Simulation summary

Crystal, Symmetry, Case, Theory, Remark, Result, measured
trigonal Fe₃Co₅, P3m1, "Au replacing Co (AuCo) (site 1 of 5), 20% Au doping", r²SCAN, doubtful, net μ_spin per cell 15.72 μB, -
tetragonal Fe₇Ni, I4/mmm, -, PBEsol, -, length of lattice vector a 3.950 angstrom; c lattice constant 11.27 angstrom, -
orthorhombic Sr₄Ag(010), Fdd2, 11.3 Å thick, r²SCAN, -, E_vac − EF 2.51 eV, -
tetragonal BaMnFeAs₂(100), I4̄m2, 7.9 Å thick, WC, doubtful, magnetization M 1.16 μB per atom, -
cubic MgScZnIn, F4̄3m, -, r²SCAN, -, average DOS within approximately ±0.4 eV of the Fermi level 0.378 states/eV per atom, -
tetragonal Nb₄CrN₅(001), I4/m, 4.3 Å thick, r2SCAN+rVV10, -, average DOS within approximately ±0.2 eV of the Fermi level 0.383 states/eV per atom; spin polarization ratio near the Fermi energy -10.47 %; maximum site-projected spin moment 3.070 μB, -
hexagonal SrAuAs(112̄0), P6̄m2, 6.7 Å thick, PBEsol, -, specific surface energy 0.89 J/m2, -
tetragonal Pd₄P, I4₁/a, -, MACE-MPA-0 (machine-learned potential), -, arithmetic mean of the Voigt and Reuss shear moduli 35.58 GPa; aggregate Young's modulus Y (VRH) 98.60 GPa; c11 212.2 GPa; c12 94.44 GPa; c13 114.4 GPa; c33 225.6 GPa, "Pd4P (amorphous): shear modulus 28.2 GPa, Young's modulus 80.5 GPa"
Sc4AuZn3, P4/mmm, -, r²SCAN, -, length of lattice vector a 4.733 angstrom; c lattice constant 6.659 angstrom, -
orthorhombic ZrIrGa₂, Cmcm, "neutral Ga-on-Ir antisite defect (GaIr), relative to the pure elements, supercell of 32 atoms", HSE06, doubtful: it includes the strain energy of another functional's geometry, E_f 1.06 eV, -
tetragonal TaMo₃, P4/nmm, -, r²SCAN, -, length of lattice vector a 3.177 angstrom; c lattice constant 12.81 angstrom, -
rhombohedral BaCaBiBr, R3̄m, -, r²SCAN, -, length of lattice vector a 5.304 angstrom; c lattice constant 39.28 angstrom, -